Computed values

| Crystal | Symmetry | Theory | Result |
|---|---|---|---|
| ZnCN2 (zinc cyanamide) | I-4m2, tetragonal | r²SCAN | density 3.369 g/cm3; average nearest-neighbour interatomic distance 1.417 angstrom; lattice parameter a 3.351 angstrom; length of lattice vector c 9.253 angstrom; mean distance d_avg of the 4 nearest atoms from the Zn site 1.999 angstrom |
| InZrLa2O | P4/mmm, tetragonal | r²SCAN | density 6.956 g/cm3; average nearest-neighbour interatomic distance 2.601 angstrom; lattice parameter a 5.219 angstrom; length of lattice vector c 4.382 angstrom; mean distance d_avg of the 2 nearest atoms from the La site 2.609 angstrom |